DFT results

Ba2CaAu (R3m), neutral missing barium atom (12-fold site), 28-atom host supercell, chemical potentials taken from the elemental phases; hybrid DFT (HSE06) (remark: doubtful: it includes the strain energy of another functional's geometry); defect formation energy 0.86 eV
TiMoMn4 (F-43m), neutral titanium-on-molybdenum antisite defect, 24-atom host supercell, chemical potentials taken from the elemental phases; SOGGA; defect formation energy -0.62 eV
disodium trithiocarbonate (C2/c), neutral lithium interstitial defect, 36-atom host supercell, chemical potentials taken from the elemental phases; optPBE-vdW (remark: doubtful: it includes the strain energy of another functional's geometry); defect formation energy -0.62 eV
Zr7In (Fm-3m), neutral Zr-on-In antisite, 32-atom cell, In-rich; DFT (PBEsol); defect formation energy 0.91 eV
Cu8P (I4/mmm), neutral P-on-Cu antisite (next to 10 Cu and 2 P), 27-atom cell, P-rich; hybrid DFT (HSE06) (remark: doubtful: it includes the strain energy of another functional's geometry); defect formation energy 0.29 eV
TiMn2Sb (Fm-3m), neutral Mn vacancy, 32-atom cell, from the pure elements; DFT (r2SCAN) (remark: doubtful); defect formation energy 0.04 eV
CrTe2I (C2/m), neutral I-on-Te antisite (next to 1 Cr and 2 Te), 24-atom cell, from the pure elements; r2SCAN+rVV10 (remark: doubtful: it includes the strain energy of another functional's geometry); defect formation energy 0.31 eV
Sn3Ge13 (Cm), neutral missing germanium atom (site 6 of 13), 48-atom supercell, Ge-rich conditions; SG4 (remark: doubtful: it includes the strain energy of another functional's geometry); defect formation energy 1.78 eV
RuCoPbO6 (P312), neutral helium interstitial defect, 27-atom host supercell, chemical potentials taken from the elemental phases; DFT (PBEsol); defect formation energy 0.80 eV
InGa2Sn (P4/nmm), neutral missing gallium atom (8-fold site), 32-atom host supercell, chemical potentials taken from the elemental phases; hybrid DFT (HSE06) (remark: doubtful: it includes the strain energy of another functional's geometry); defect formation energy 0.16 eV
LaYP2 (P4/mmm), neutral P vacancy (next to 4 La and 2 Y), 32-atom cell, from the pure elements; N12 (remark: doubtful: it includes the strain energy of another functional's geometry); defect formation energy 2.71 eV
GeSi11 (R3), neutral silicon-on-germanium antisite defect, 48-atom supercell, Si-rich conditions; PET-OMat-S (machine-learned potential); defect formation energy 0.09 eV
LaTe2S, neutral La vacancy in a sheet, 32-atom cell, from the pure elements; DFT (r2SCAN) (remark: doubtful); defect formation energy 7.16 eV
SrCaAl4O8 (Imm2), neutral missing oxygen atom (site 2 of 3), 42-atom host supercell, chemical potentials taken from the elemental phases; DFT (r2SCAN); defect formation energy 6.37 eV
Ba2Ga3Al4Ge (P-4m2), neutral Ga-on-Al antisite (site 3 of 3), 40-atom cell, from the pure elements; DFT (PBEsol); defect formation energy -0.18 eV
MgAu5Bi (P4/mmm), neutral gold interstitial, 28-atom host supercell, chemical potentials taken from the elemental phases; LAK (remark: doubtful: it includes the strain energy of another functional's geometry); defect formation energy 0.36 eV
Sc5Co2Au (Fmmm), neutral gold-on-scandium antisite defect (site 3 of 3), 32-atom host supercell, chemical potentials taken from the elemental phases; DFT (PBEsol); defect formation energy -0.18 eV
ScFe4Al8 (I4/mmm), neutral Sc-on-Fe antisite, 26-atom cell, from the pure elements; hybrid DFT (HSE06) (remark: doubtful: it includes the strain energy of another functional's geometry); defect formation energy 1.94 eV
Cd5Zn3Se6Te2 (R3m), neutral tellurium interstitial, 48-atom host supercell, chemical potentials taken from the elemental phases; r2SCAN+SOC (remark: doubtful: it includes the strain energy of another functional's geometry); defect formation energy 1.58 eV
Hf4CuZn3 (P4/mmm), neutral hafnium-on-zinc antisite defect (site 2 of 2), 32-atom host supercell, chemical potentials taken from the elemental phases; DFT (PBEsol); defect formation energy 1.16 eV
In5GaSe3S3 (P1), neutral selenium-on-sulfur antisite defect (site 3 of 3), 36-atom host supercell, chemical potentials taken from the elemental phases; vdW-DF3-opt2 (remark: doubtful: it includes the strain energy of another functional's geometry); defect formation energy 0.22 eV
PbCd7S8 (Amm2), neutral missing cadmium atom (site 3 of 4), 32-atom host supercell, chemical potentials taken from the elemental phases; DFT (r2SCAN); defect formation energy 2.93 eV
MgSnAt4, neutral missing tin atom in a sheet, 36-atom host supercell, chemical potentials taken from the elemental phases; rMS-RPBEl (remark: doubtful: it includes the strain energy of another functional's geometry); defect formation energy 1.72 eV
Pb3Cd3S5Se (P1), neutral lead-on-sulfur antisite defect (site 3 of 5), 24-atom host supercell, chemical potentials taken from the elemental phases; DFT (PBEsol); defect formation energy 3.15 eV